1. CdMgHg$_2$STe$_3$ (Pm): GGA-PBE density 5.938 g/cm3, average nearest-neighbour interatomic distance 2.698 angstrom, lattice constant a 6.384 angstrom, unit-cell edge length b 4.575 angstrom, unit-cell edge length c 9.124 angstrom, interaxial angle β in the conventional cell 90.14 °
2. MgCdTe$_2$ (R3m), (11$\bar{2}$0) surface, 9.3 Å film: GGA-PBE ionization potential 5.58 eV
3. NiCuSi (F$\bar{4}$3m), Zn-for-Cu substitution, 1 in 8: PET-OMat-S (machine-learned potential) substitutional energy -0.32 eV
4. ScAlN$_2$ (P4/mmm), (110) surface, 12.9 Å film: HSE calculated energy band gap 2.36 eV
5. NbTaCo$_6$ (P4/mmm): rSCAN electronic DOS in a window of about ±0.4 eV centered on the Fermi energy 0.859 states/eV per atom
6. GaAl3N4 (P-42m), neutral Li interstitial, under -3% of biaxial strain in the (001) plane, 32-atom cell, from the pure elements: GGA-PBEsol formation energy E$_f$ 2.46 eV
7. Ga$_2$PAs (P3m1), (11$\bar{2}$0) surface, 5.9 Å film: revPBE (remark: doubtful: it includes the strain energy of another functional's geometry) surface energy σ 0.50 J m⁻²
8. AgGaTe2 (I-42d): PET-OMat-S (machine-learned potential) enthalpy of formation -0.29 eV per atom; vs experiment: formation enthalpy -119.6 kJ/mol, or -0.3099 eV/atom (298 K, EMF)
9. YSc$_2$N$_3$ (P4/mmm), neutral Y-on-Sc antisite (site 3 of 3), 48-atom cell, from the pure elements: LDA formation energy E$_f$ 0.75 eV
10. Ta$_3$VO$_{10}$ (Amm2), neutral Ta vacancy (site 3 of 3), 28-atom cell, from the pure elements: LAK (remark: doubtful: it includes the strain energy of another functional's geometry) formation energy E$_f$ 19.03 eV
11. HfZrO4 (P-4m2), neutral Hf vacancy, 24-atom cell: PBE0@PBE calculated width of the largest electronic gap close to E$_F$ 3.188 eV, calculated energy gap between occupied and unoccupied states 2.304 eV, total spin magnetic moment of the cell 4 μ_B, maximum spin magnetic moment on a single atom 0.419 μ_B
12. MnSb$_4$, (110)-oriented film, about 8 Å thick, with Bi for the outermost Sb: LDA (VWN) total magnetic moment per atom 0.69 Bohr magnetons per atom